Compound & Symmetry & Theory & ΔH$_{f}$ [eV/atom] \\
\hline
AlCs$_{4}$SbCl$_{12}$ & P4/mmm, tetragonal & r²SCAN+rVV10 & -1.9 \\
Y2NiSn & P21/m & r2SCAN & -0.6 \\
Sc6Ni2Sn & Immm & r2SCAN & -0.4 \\
Ca4RuIn & C2/c & r2SCAN & -0.2 \\
intermetallic TiFeCuAl & F$\bar{4}$3m, cubic & r2SCAN & -0.3 \\
Tl3CrSb3S8 & R-3m & r²SCAN+rVV10 & -0.4 \\
intermetallic YScPd$_{4}$Ga$_{2}$ & P$\bar{6}$m2, hexagonal & r2SCAN & -0.9 \\
Sr$_{2}$NiV$_{11}$O$_{22}$ (strontium nickel vanadium oxide) & Pm, monoclinic & r²SCAN+U & -2.5 \\
SrPbMnCl$_{6}$ (strontium lead manganese chloride) & P$\bar{3}$1c, trigonal & r²SCAN+U+rVV10 & -1.9 \\
CaMn5P3 & Cmcm & r2SCAN & -0.6 \\
C6H16Cl2N2Pd & Cc & r²SCAN+rVV10 & -0.3 \\
Sc3RuPt2 & P4/mmm & r2SCAN & -1.1 \\
K$_{2}$Mn$_{2}$P$_{2}$O$_{7}$F$_{2}$ & Pbcn, orthorhombic & r²SCAN+U & -2.6 \\
Ti$_{2}$GeN & R$\bar{3}$m, rhombohedral & r2SCAN & -1.2 \\
K$_{2}$NaPuF$_{6}$ (potassium sodium plutonium fluoride) & P2$_{1}$/c, monoclinic & r2SCAN & -3.4 \\
NbRhIn & P63/mmc & r2SCAN & -0.4 \\
Ba4TiAs4 & P42/nmc & r²SCAN+rVV10 & -1.3 \\
ZrNiRh2 & P4/mmm & r2SCAN & -0.6 \\
intermetallic La$_{3}$Cu$_{3}$Ga & Cmcm, orthorhombic & r2SCAN & -0.3 \\
Gd$_{3}$VO$_{8}$H$_{3}$ & P2$_{1}$/m, monoclinic & r²SCAN+U & -2.8 \\
Ni$_{5}$O$_{8}$ (nickel oxide) & R$\bar{3}$m, rhombohedral & r²SCAN+U & -0.9 \\
C$_{12}$H$_{11}$ClN$_{2}$O & P2$_{1}$, monoclinic & r²SCAN+rVV10 & -0.1 \\
intermetallic La$_{5}$MgAg$_{4}$ & P4/mmm, tetragonal & r2SCAN & -0.2 \\
Rb$_{2}$PuO$_{5}$ (rubidium plutonium oxide) & P4/mmm, tetragonal & r2SCAN & -2.1 \\
Rb2KVI6 & R-3 & r²SCAN+U+rVV10 & -1.2 \\
LaTaSi (lanthanum tantalum silicide) & P4/nmm, tetragonal & r2SCAN & -0.6 \\
intermetallic CaTi$_{4}$Ir$_{5}$ & P4/mmm, tetragonal & r2SCAN & -0.8 \\
PbRaTeO$_{6}$ & P312, trigonal & r2SCAN & -1.6 \\
Cs$_{2}$Sr$_{2}$BiP (cesium strontium bismuth phosphide) & P4mm, tetragonal & r²SCAN+rVV10 & -0.9 \\
intermetallic GaSn & Cmcm, orthorhombic & r2SCAN & 0.1 \\
Na$_{3}$ErSc$_{2}$Se$_{6}$ (sodium erbium scandium selenide) & C2/m, monoclinic & r2SCAN & -1.9 \\
intermetallic Y$_{2}$Cu$_{5}$Ga$_{5}$ & Pmmm, orthorhombic & r2SCAN & -0.4 \\